First-principles data

We ran DFT (r2SCAN) on the (110) surface of TiNb3N4 (space group Pm-3m) (remark: perhaps lowered by a distortion) and found that its E$_{surf}$ is 1.84 J/m^2. We ran r2SCAN+rVV10 on AsGeTe$_2$ (space group P4/mmm) and found that its G-modulus is 26 GPa and its elastic modulus (E) is 69 GPa. We ran r2SCAN+rVV10 on Cu$_8$K$_3$S$_4$Te$_2$ (space group C2/m) and found that its principal plasma energy ratio ħω_p,mid/ħω_p,max is 0.49 and its planar-surface α$_s$ is 74 %. We ran DFT (r2SCAN) on the (0001) surface of scandium aluminum oxide ScAlO$_3$ (space group R3c) (remark: may be polar) and found that its E$_{surf}$ is 1.99 J/m^2. When ScAlN2 (space group Pmc21) is calculated with hybrid DFT (HSE06), the κ$_L$ along a at 300 K (HSE06, BTE) is 61.50 W/m-K, the lattice thermal conductivity κ$_b$ at 300 K from HSE06 BTE calculations is 40.25 W/m-K, the component of the lattice thermal conductivity tensor along c at 300 K (DFT-HSE06, BTE) is 58.61 W/m-K, the phonon mean free path at 50% cumulative lattice thermal conductivity at 300 K (BTE, HSE06) is 79.5 nm, the Tr(κ$_L$)/3 of the isotope-pure crystal at 300 K from the phonon Boltzmann equation with HSE06 is 53.51 W/m-K and the HSE06-BTE ratio of four-phonon to total scattering for heat-conducting modes at T = 300 K is 3.0 %. When BiZnO3 (space group R3) is calculated with DD-RSH-CAM with spin-orbit coupling, the computed DD-RSH-CAM E$_g$(min. direct) − E$_g$(fundamental) is 0.85 eV. We ran Boltzmann equation in the hybrid HSE06, with Cu's mass set to 300 on the copper magnesium iron oxide Cu$_3$MgFe$_2$O$_8$ (space group C2/m) (temperature: 300, mass of: Cu, mass: 300.0) (remark: without scattering by spins) and found that its average lattice thermal conductivity at 300 K from the Boltzmann transport equation (HSE06, mass of one element changed) is 19.35 W/m-K, its lattice thermal conductivity along the most conductive direction at 300 K from the Boltzmann transport equation (HSE06, atomic mass of one element changed) is 21.58 W/m-K, its lowest directional κ$_L$ at 300 K from the HSE06 phonon Boltzmann transport equation with one element's mass modified is 17.34 W/m-K, its ratio of maximum to minimum directional lattice thermal conductivity at 300 K from the Boltzmann transport equation with HSE06 and a modified atomic mass for one element is 1.24, its isotopically pure κ$_{lat}$ at 300 K (orientational average, phonon BTE, HSE06, mass substitution on one element) is 20.08 W/m-K and its κ$_L$ along a at 300 K (HSE06 BTE, one element's mass changed) is 18.79 W/m-K. We ran AMSET without the carriers' screening of phonons (r2SCAN's bands fitted to HSE06's, with spin-orbit coupling) on the yttrium vanadium oxide YVO$_4$ (space group I4$_1$/amd) and found that its POP share of the total electron scattering rate at 900 K (pure crystal) is 100 %, its ratio of the maximum n-type power factor along the best axis to the worst-axis power factor at the same carrier concentration (AMSET, 900 K) is 1.3, its peak n-type thermoelectric power factor S²σ at 900 K along the most favorable axis, from AMSET is 2.9 μW/(cm K²), its n-type electrical conductivity from AMSET at a carrier density of 10¹⁹ cm⁻³ and T = 900 K is 3 S/cm and its μ$_n$ from AMSET at 900 K and 10¹⁹ electrons/cm³ is 2 cm2/V·s.